Computed values

According to DFT-PBEsol, CrRh$_8$(110) (I4/mmm, No. 139) (11.3 Å film) has an E$_{vac}$ − E$_F$ of 5.03 eV.